DFT results

In experiments on WO3 (P21/c), the formation enthalpy is -819.4 kJ/mol, or -2.123 eV/atom. WO3 in Pc, monoclinic was studied in HSE06, where its formation energy equals -2.1 eV per atom.

LiLu2CH3 in P6_3/mmc, hexagonal was studied in r2SCAN, where its formation energy equals -0.6 eV per atom.

Within r2SCAN, CoFe2P6 in P-1, triclinic is found to have a formation energy of -0.5 eV per atom.

Ca4HfTi3Si4O20 in P-1 was studied in PBE0, where its formation energy equals -3.2 eV per atom.

Within r2SCAN, ZnBeTe2 in P-4m2 is found to have a formation energy of -0.5 eV per atom.

Within r2SCAN+rVV10, ordered K0.75Li0.25Br in R-3c, rhombohedral is found to have a formation energy of -1.9 eV per atom.

Within optB86b-vdW, GaMgCsTe3 in Cmcm, orthorhombic is found to have a formation energy of -0.8 eV per atom.

Within r2SCAN, Zn6Ge5SiAs12 in C2, monoclinic is found to have a formation energy of -0.2 eV per atom.

Within r2SCAN, ordered Zn2Ga0.5Al0.5 in P-6m2, hexagonal is found to have a formation energy of 0.1 eV per atom.

Within r2SCAN+U, TiHfPtO6 in P312, trigonal is found to have a formation energy of -2.6 eV per atom.

Bi2Pb3Te6 in Cmcm, orthorhombic was studied in r2SCAN+rVV10, where its formation energy equals -0.4 eV per atom.

AgCs3 in P6_3/mcm, hexagonal was studied in r2SCAN, where its formation energy equals 0.1 eV per atom.

Within r2SCAN, Ir8NbLi in Cm, monoclinic is found to have a formation energy of -0.3 eV per atom.

Within r2SCAN, VTi5Ge12 in F222, orthorhombic is found to have a formation energy of -0.3 eV per atom.

Ba6PtGeBi in P-6 was studied in r2SCAN, where its formation energy equals -0.7 eV per atom.

Ga2As2HBr in R3m, rhombohedral was studied in HSE06+D3, where its formation energy equals -0.4 eV per atom.

In the lab, NbO (Pm-3m) shows a formation enthalpy of -98.4 kcal/mol (298 K, solid-electrolyte emf). Within r2SCAN, NbO in Pm-3m, cubic is found to have a formation energy of -2.2 eV per atom.

InCu3 in P6_3/mmc, hexagonal was studied in r2SCAN, where its formation energy equals 0.0 eV per atom.

Tm5AsS5 in C2/m, monoclinic was studied in r2SCAN, where its formation energy equals -2.3 eV per atom.

Mn3ClF5 in Cm, monoclinic was studied in r2SCANh, where its formation energy equals -2.8 eV per atom.

Within r2SCAN, AgScS2 in Fd-3m is found to have a formation energy of -1.4 eV per atom.

Within r2SCAN+rVV10, SbSe2 in C2/m is found to have a formation energy of -0.2 eV per atom.

Within r2SCAN+rVV10, ordered Ga0.25Al0.75Sb in I-42m, tetragonal is found to have a formation energy of -0.2 eV per atom.

Within optB86b-vdW, IrBa2Cs in Cmcm, orthorhombic is found to have a formation energy of 0.0 eV per atom.